First-principles data

With DFT (r2SCAN), we obtain for an O atom (neighbours Ga at 1.86 Å (which has 4 O), Zn at 1.95 Å (4 O), Zn at 1.97 Å (4 O), Zn at 2.00 Å (4 O)) in a-In–Ga–Zn–O with cation ratio In:Ga:Zn = 1:1:2 (quenched structure 7, no defects) (remark: not checked against measurements; a learned potential made the glass) an initial-state O 1s binding-energy shift (relative to its element's mean in the defect-free film) of 0.20 eV. Calculations on Al(iPr-amd)(CH3) adsorbed on Al-terminated NiAl(100) (iPr-amd: N,N'-diisopropylacetamidinate) with RPBE//rev-vdW-DF2 (remark: the same calculation in rev-vdW-DF2 missed its lab check) yield a formation energy (against Al(s), CH4(g), NH3(g) and H2(g)) of 7.83 eV. With DFT (r2SCAN), we obtain for O-site F neighboring O-site S in alpha-quartz SiO2 (space group P3221) (spin magnetic moments of 1 and 0 μB in charge states 0 and -1, respectively, metastable in charge state 0) (remark: it has rearranged away from the named sites; one charge is never the lowest (negative U)) a mass-weighted displacement ΔQ between the charge states (0/-1) of 8.93 amu^½ Å and a largest displacement of an atom between the charge states (0/-1) of 0.73 Å. Calculations on an O atom (bonded to 2 Si at 1.63 to 1.70 Å with an angle of 132°; 1.6 Å from the defect's centre; 0.7 Å into the amorphous Si3N4 from the interface) at a regular Si atom (as a self-trapping site) (charge -2; 1.0 Å into the amorphous Si3N4 from the interface) in a stack of SiO2/Si3N4 interface with r²SCAN ΔSCF on HSE06 geometries (remark: atoms' shifts narrowly missed their lab check; one small model of the interface; a lower structure may be missing) yield a core-level O 1s binding-energy shift (relative to the same atom without the defect) of -1.87 eV. Calculations on Y at a substitutional site in Au (space group Fm-3m) with optB86b-vdW on r²SCAN geometries (remark: not checked against measurements) yield a solution energy (against bulk Y) of -2.68 eV. Calculations on Hf0.5Zr0.5O2 (polar orthorhombic, Pca2_1) with Sr on 3.12% of cation sites and O-site vacancies of which 1.56% of O sites are compensating and 1.56% uncompensated (no applied stress, random alloy modelled by one Zr16Hf15SrO62 SQS, single-domain, axis convention: 1 the longest axis, 3 parallel to P on the fluorite-referenced branch) with DFT (r2SCAN) (remark: not checked against measurements) yield an elastic constant C11 of 338 GPa, an elastic constant C22 of 384 GPa, an elastic constant C33 of 381 GPa, an elastic constant C23 of 129 GPa, an elastic constant C13 of 109 GPa and an elastic constant C12 of 136 GPa. Calculations on a C atom (bonded to 3 H and C) of intact adsorbed EtOH on bare α-Al2O3(1-102) (coverage 0.82 per nm²) with HSE06 ΔSCF on r²SCAN+rVV10 geometries (remark: not checked against measurements) yield a core-level C 1s binding-energy shift (relative to C bonded to 3 H and C in gaseous EtOH) of -0.17 eV. With r²SCAN+rVV10 on r²SCAN geometries, we obtain for an Co atom inserted into amorphous Al2SiO5 (q = 0 e, averaged over the simulation cells) (remark: not checked against measurements; a learned potential made the glass; an electronic state is unsure) a barrier to migrate 10 Å from its lowest site of 1.64 eV. Calculations on Ga-site Ir in wurtzite GaN (charge +1, spin 1/2, about Cs symmetry, nucleus: Ir with 4 N at 1.97 to 2.00 Å, part of the defect and with the most spin) with PBEsol on HSE06 geometries (remark: transition-metal guests' couplings missed their lab check; much of the isotropic part may be the PAW potential's error; the PAW potential made test molecules' isotropic parts too large; the orbital term is left out, and may be large; the isotropic part lacks core polarization) yield an isotropic ¹⁹³Ir hyperfine coupling a of -34.7 MHz. With RPBE ΔSCF on r²SCAN+rVV10 geometries, we obtain for an N atom (in C6H14N; bonded to 2 C, and to 2 Mo of the surface) of the adsorbed product of the step SiH3(NiPr2) → SiH3* + NiPr2* on Mo(110) slab with a p(2×1) array of O adatoms in threefold-coordinated hollows (½ monolayer) (adsorbed at a surface density of 0.89 × 10¹⁴ per cm²) (remark: not checked against measurements; the product may have lower forms) a core-level N 1s binding-energy shift (relative to N bonded to 2 C and Si in gaseous SiH3(NiPr2), after adding the adsorbate-free surface's work function) of -0.87 eV. Calculations on N-site C neighboring Al-site Hf in wurtzite AlN (most stable geometry for each charge state) with DFT (r2SCAN) (remark: not checked against measurements) yield a lowest principal value of the elastic dipole (positive if it expands the crystal) (charge +1, Fermi level at the valence band top) of 12.8 eV, a middle principal value of the elastic dipole (positive if it expands the crystal) (charge +1, Fermi level at the valence band top) of 15.1 eV and a highest principal value of the elastic dipole (positive if it expands the crystal) (charge +1, Fermi level at the valence band top) of 15.1 eV. Calculations on gaseous RhF2(OH) (name: difluoro(hydroxo)rhodium) with G0W0@ωB97X-D3(BJ)//ωB97X-D3(BJ) (remark: not checked against measurements) yield a binding energy of occupied level 7 (counted from the highest, with levels of like energy grouped) of 12.3 eV, a binding energy of occupied level 8 (counted from the highest, with levels of like energy grouped) of 13.6 eV, a binding energy of occupied level 9 (counted from the highest, with levels of like energy grouped) of 14.3 eV, a binding energy of occupied level 10 (counted from the highest, with levels of like energy grouped) of 14.4 eV, a binding energy of occupied level 11 (counted from the highest, with levels of like energy grouped) of 14.9 eV and a binding energy of occupied level 12 (counted from the highest, with levels of like energy grouped) of 14.9 eV. Calculations on Ga-site Li neighboring an interstitial H atom in monoclinic Ga2O3 (charge 0, at a 4-fold site of Ga, C1 symmetry, atom: the defect's H, with 1 O as neighbours) with DFT (r2SCAN) (remark: a nearby empty level may soften the modes too much) yield a single-atom (Einstein) wavenumber (stiffest axis, with all other atoms held) of 3556 cm-1, a single-atom (Einstein) wavenumber (middle axis, with all other atoms held) of 816 cm-1 and a single-atom (Einstein) wavenumber (softest axis, with all other atoms held) of 689 cm-1. Calculations on a Ga atom (bonded to 5 O; 2.58 Å from the defect) at interstitial H (charge -1; as a hydroxyl; nearest metals Ga at 2.4 Å, Zn at 2.5 Å, Zn at 2.5 Å, Ga at 2.6 Å and Ga at 2.7 Å) in a-GaZnO (Ga:Zn = 5:1) with HSE06 on r²SCAN geometries (remark: such values missed their lab check; a learned potential made the glass; metals trap two of the electrons; includes a lasting rearrangement of the glass) yield a quadrupole coupling C_Q of ⁷¹Ga of -11.6 MHz. With r²SCAN on r²SCAN+rVV10 geometries, we obtain for a Mo atom (in C5MoO5; bonded to 5 C, and to Si and Ge of the surface) of reacted Mo(CO)6 (split into C5MoO5 (on Ge and Si) and CO (on Si)) on bare Si0.5Ge0.5(100), with buckled dimers (p(2×2)) (coverage 0.82 per nm²) (remark: one random arrangement of the alloy; other products may be lower) a Bader charge of Mo (ground state) of 1.25 e, a Bader charge of Mo (with the core hole, counting its charge) of 0.89 e and an adsorbate's gain of Bader electrons with the core hole (which overstates the charge transfer) of 0.52. Calculations on the transition state of the gas-phase ligand exchange SiHCl3 + Ga(CH3)3 → SiCl3CH3 + GaH(CH3)2 (singlet path) with ωB97X-D3(BJ) yield a Ga-H distance (forming bond) of 1.69 Å and a Ga-H Mayer bond order (forming bond) of 0.42. With ωB97X-D3(BJ), we obtain for the gas-phase formation of Ti(OH)4 and HI from Ti(OH)3I and H2O by protonolysis a reaction entropy at 298 K and 1 bar of -4.0 J/(mol K) and a zero-point contribution to the reaction enthalpy of -10.3 kJ/mol. With r²SCAN on HSE06 geometries, we obtain for Zr-site Nb neighboring Zr-site Sr in m-ZrO2 (defect charge -2, electron spin 1/2, point symmetry ~C1) a net spin on all the Nb atoms of 0.71 electrons, a net spin on all the O atoms of 0.20 electrons, a net spin on all the Sr atoms of 0.00 electrons and a net spin on all the Zr atoms of 0.09 electrons. With r²SCAN+rVV10, we obtain for a surface Cu atom (bonded to 2 O; 0.7 Å below the adsorbate-free surface's top heavy atom) beside reacted GaMe3 (split into C2H6Ga (on O) and CH3O (with O from the slab, with no bond to the surface)) on Cu2O(111) (clean surface) (adsorbed at a surface density of 0.81 × 10¹⁴ per cm²) (remark: another termination may be more stable; the surface is metastable, as it has a lower form; includes a rearrangement of the slab; other products may be lower) a bond length Cu-O of 1.84 Å. With transition-state theory on RPBE with r²SCAN+rVV10's prefactor, we obtain for a single Nb adatom at an A step (with a square microfacet) of Ir(111) (remark: the same calculation in r2SCAN+rVV10 missed its lab check on barriers; the prefactor is assumed, and may be tenfold off) a rate per path of descending the step by exchange (25 °C) of 180 s⁻¹, a rate per path of descending the step by exchange (100 °C) of 21000 s⁻¹, a rate per path of descending the step by exchange (250 °C) of 4.6e+06 s⁻¹ and a rate per path of descending the step by exchange (400 °C) of 9.2e+07 s⁻¹. With RPBE, we obtain for CdSe (space group F-43m) (sheared along [1-10] on (111), cell otherwise free to relax) a true shear stress (at 38.5% shear strain) of 2.51 GPa, a true shear stress (at 40.2% shear strain) of 2.45 GPa and a true shear stress (at 42% shear strain) of 2.34 GPa. With PBE0-D3(BJ)//ωB97X-D3(BJ), we obtain for the gas-phase reaction HfCp2Cl2 + cyclo[CH2SiH2CH2SiH2] → Hf(CH2SiH2CH2SiH2(cyclo[CHCHCHCHCH]))CpCl2 (second reactant: a molecular model of a carbosilane ring of two Si; surface modeled: a low-k organosilicate) (remark: not checked against measurements) a reaction enthalpy at 298 K of 39.8 kJ/mol. Calculations on palladium (100) surface, bare before adsorption, with 9.9 × 10¹⁴ Cl atoms/cm² adsorbed (1.21 nm^2 surface supercell) with RPBE//r²SCAN+rVV10 (remark: its electronic state is in doubt; r2SCAN+rVV10 missed its lab check on level shifts; r2SCAN+rVV10's magnetism here may be an artefact) yield a work function of 5.91 eV and a change in work function from the unmodified surface of 1.00 eV. Calculations on Cr diffusing by the vacancy mechanism in Ti2CN (space group I41/amd) (ordered alloy, substitutional on the Ti site, paired with a Ti vacancy) with DFT (r2SCAN) yield a Bader charge of Cr (at the transition state) of 1.35 e, a magnetic moment of Cr (at the transition state) of 1.81 μB, a relaxation volume (at the transition state) of 2.9 Å³, a shortest Cr-N distance (at the transition state) of 2.01 Å, a shortest Cr-C distance (at the transition state) of 2.01 Å and a shortest Cr-Ti distance (at the transition state) of 2.47 Å. Calculations on an H atom (neighbours Ga at 1.64 Å (which has 3 O), Ga at 1.73 Å (3 O); nearest O at 2.31 and 2.55 Å) at an O vacancy holding one H (charge 0; as H on metal; the missing O was bonded to 2 Ga and 1 Zn; nearest metals Ga at 1.9 Å, Ga at 2.1 Å, Zn at 2.5 Å, Zn at 2.8 Å and Zn at 2.8 Å) in a-GaZnO (Ga:Zn = 1:5) with DFT (r2SCAN) (remark: not checked against measurements; a learned potential made the glass; it may ionize in a larger cell; this form is never the stable one in HSE06) yield an isotropic ¹H hyperfine coupling of 6.8 MHz, a principal ¹H hyperfine value (smallest in size) of 5.7 MHz, a principal ¹H hyperfine value (middle in size) of 5.9 MHz and a principal ¹H hyperfine value (largest in size) of 8.7 MHz. Calculations on O-site N neighboring In-site Zn in c-In2O3 (charge +2, C1 symmetry, atom: the defect's N, with 1 O and 1 Zn as neighbours) with DFT (r2SCAN) yield a single-atom (Einstein) wavenumber (stiffest axis, with all other atoms held) of 1016 cm-1, a single-atom (Einstein) wavenumber (middle axis, with all other atoms held) of 293 cm-1 and a single-atom (Einstein) wavenumber (softest axis, with all other atoms held) of 206 cm-1. Calculations on lanthanum at the coincidence-lattice interface between the (111) face of Cu and the (0001) face of Ru (substituting on the most compressed Cu site, solute coverage 1 atom/0.72 nm², coincidence of 13:12 surface cells, twist angle 16.1°, in-plane strain in Ru of -2.7% and -2.7%) with DFT (r2SCAN) (remark: not checked against measurements; an idealized interface, with no sites tried inside the Ru) yield a segregation energy from a substitutional site in bulk Cu (negative if bound) of 0.15 eV. Calculations on the decomposition of Si2H6* to SiH3SiH2* + H* over silicon-terminated tetragonal MoSi2(112) with preadsorbed bromine (6.5 atoms/nm²) (cell cross-section 1.24 nm^2) with harmonic transition-state theory on r²SCAN+rVV10//rev-vdW-DF2 (remark: the same calculation in rev-vdW-DF2 missed its lab check on clean surfaces' barriers; the surface itself rearranges; the layer has a lower arrangement that the search missed) yield a log10 of the forward rate constant in s⁻¹ (200 °C) of 2.5, a log10 of the forward rate constant in s⁻¹ (300 °C) of 4.1 and a log10 of the forward rate constant in s⁻¹ (400 °C) of 5.1. Calculations on the transition state for anionic OH⁻ cleavage of the Sc-O bond in the Sc2O3 model cluster ScF2(H2O)-OSc(OH)2(H2O), in aqueous solution (3 further explicit waters, etchant at 1 mol/L, hydrolysis; at this point: Sc-O breaks and H transfer) with ωB97M-V/SMD//B3LYP-D4 yield a Sc-O Wiberg bond order (bond to the leaving group) of 0.13, an intrinsic atomic orbital charge on the central Sc of 1.42 e and an intrinsic atomic orbital charge on the leaving O of -0.71 e. With hybrid DFT (HSE06), we obtain for an interstitial Mo atom in 4H-SiC (4H polytype, charge +2, spin 1, about Cs symmetry, nucleus: C with 4 Si at 1.85 to 1.89 Å, 4.02 Å from the atom with the most spin, mean of 2 alike) (remark: the ground state is unsure) a principal ¹³C hyperfine value (smallest in size) of 4.97 MHz, a principal ¹³C hyperfine value (middle in size) of 5.08 MHz, a principal ¹³C hyperfine value (largest in size) of 8.12 MHz and a core-polarization part of the isotropic ¹³C hyperfine coupling of -0.83 MHz. Calculations on an O atom (bonded to 1 Ga and 2 Zn; 1.76 Å from the defect) at an O vacancy (charge +2; the missing O was bonded to 2 Ga and 1 Zn; nearest metals Zn at 2.0 Å, Ga at 2.2 Å, Ga at 2.9 Å, Zn at 3.3 Å and Ga at 3.5 Å) in a-GaZnO (Ga:Zn = 1:1) with DFT (r2SCAN) (remark: such values missed their lab check; a learned potential made the glass) yield a quadrupole coupling C_Q of ¹⁷O of 6.02 MHz and a field-gradient asymmetry η of 0.58. Calculations on the reaction Bi (adatom) + Sb (top layer) → Bi (top layer) + Sb (adatom) (incorporation of an adatom) on clean GaSb(110) (1.58 nm² cell) with r²SCAN+rVV10 (remark: not checked against measurements) yield an incorporation energy (negative if favourable) of 0.25 eV.